Q: What does r2SCAN+rVV10 give for Ag2MgCl4 in Fd-3m?
A: The volume is 23 Å³/atom.

Q: What does DFT (r2SCAN) give for LiGaO2 in Fd-3m?
A: The bulk modulus is 151 GPa.

Q: What does DFT (r2SCAN) give for the (010) surface of CuBe2AlS4 in Pmn21?
A: The surface energy is 0.5 J/m2.

Q: What does phonons alone in r2SCAN, at 300 K give for ScAu2 in I4/mmm?
A: The mean free path of electrons at 300 K in r2SCAN is 16.7 nm.

Q: What does DD-RSH-CAM give for BeAl2O4 in Fd-3m?
A: The computed excess of the least direct gap over the band gap by DD-RSH-CAM is 0.00 eV.

Q: What does DFT (r2SCAN) give for Hf15AsO32 in P1?
A: The computed band gap is 2.7 eV.

Task: estimate the r2SCAN+rVV10 result for the (01-15) surface of TiBe3 in R-3m.
Answer: surface energy 2.9 J/m2

Task: estimate the DFT (r2SCAN) result for PdPtSe2 in Pmna.
Answer: volume 22 Å³/atom

Task: estimate the DFT (r2SCAN) result for the (312) surface of Pd19Tl5 in Pmmm (remark: on (312), next to Pd).
Answer: barrier to splitting adsorbed H2O in r2SCAN 1.05 eV, barrier to splitting gaseous H2O in r2SCAN 0.67 eV, energy of H2O's fragments side by side in r2SCAN -0.27 eV and transition-state energy for splitting H2O in r2SCAN 0.67 eV

Task: estimate the DFT (r2SCAN) result for CdTiO3 in R3c.
Answer: shear modulus 67 GPa and Young's modulus 176 GPa
Measurements on CdTiO3 (perovskite, Pnma) find a shear modulus of 98 GPa (isotropic aggregate value).

Task: estimate the a constant relaxation time in r2SCAN with spin-orbit coupling result for ordered Sn0.25Ge0.5Si0.25 in I-42d (temperature: 300, doping: 20).
Answer: Seebeck coefficient with 10²⁰ electrons per cm³ at 300 K from the bands alone -114 μV/K and Seebeck coefficient with 10²⁰ holes per cm³ at 300 K from the bands alone 84 μV/K

Q: What does r2SCAN+U give for CuBeO2 in P42/mmc?
A: The density is 4.98 g/cm³ and the energy above competing phases is 30 meV/atom.